First-principles data

Task: estimate the r²SCAN result for a hole trapped by its own lattice distortion in orthorhombic Sr2Sn intermetallic (space group Pnma, No. 62) (remark: no self-trapped carrier was found).
Answer: trapping energy 0.00 eV

Q: What does HSE give for the Cu-C pair (Cu(Ga)–C(As)) in cubic GaAs (remark: C_As–Cu_Ga(0) may not be converged)?
A: The binding energy (positive if they attract) (C_As(-1) + Cu_Ga(0) + h⁺ → C_As–Cu_Ga(0)) is -0.26 eV.